DFT results

formula & symmetry & case & method & volume per atom [Å^3/atom] \\
\hline
Ge3Si & P3m1 & -3% biaxial strain in the (0001) plane & PW91 & 21.8 \\